First-principles data

Formula & Theory & Result \\
\hline
Σ9(114) grain boundary in Cu with C at interstitial sites 1 and 2 & PET-MAD (a learned potential) & segregation energy per point defect -0.000131 eV; grain boundary energy 0.685 J/m²; excess volume 0.564 angstrom \\
a Σ9(114) grain boundary in Cu with S for its tight atom, in a 2-fold cell & PET-MAD (a learned potential) & segregation energy per point defect -0.0978 eV; excess volume 0.409 angstrom \\
a (10-11) grain boundary in Ru with C in hole 1, in a 2-fold cell & PET-MAD (a learned potential, grain ang: 18, relaxed ang: 12) & segregation energy per point defect -0.451 eV; grain boundary energy 0.128 J/m²; excess volume 0.241 angstrom \\